Simulation summary

We ran HSE06 on the iron-scandium pair (Fe_Ga–Sc_Ga) in hexagonal gallium(III) nitride (charge +1, spin 2, about C1 symmetry, nucleus: Ga with 4 N at 1.93 to 2.00 Å, 3.18 Å from the atom with the most spin) (remark: the isotropic part lacks core polarization) and found that its gallium-69 hyperfine parameter along the principal axis of weakest coupling is 15.6 MHz, its intermediate-magnitude principal value of the ⁶⁹Ga hyperfine tensor is 16.0 MHz and its gallium-69 hyperfine parameter along the principal axis of strongest coupling is 20.3 MHz.